When CrFeIr2 (P4/mmm) is calculated with r2SCAN, the intensity reflection coefficient at 450 nm is 62 %, the intensity reflection coefficient at 550 nm is 66 %, the intensity reflection coefficient at 633 nm is 67 % and the intensity reflection coefficient at 650 nm is 66 %. When Ti9C4O2 (P-3c1) is calculated with r2SCAN, the formation enthalpy is -1.3 eV/atom. We ran r2SCAN on SrIn (I4/mmm) and found that its optical absorption per unit volume of a small spherical particle in water between 400 and 700 nm is 26 μm²/μm³ and its optical absorption per unit volume of a small spherical particle in water between 700 and 1350 nm is 5.6 μm²/μm³. When Ca3Cu2Si3 (Cmcm) is calculated with r2SCAN, the volume is 21 Å³/atom.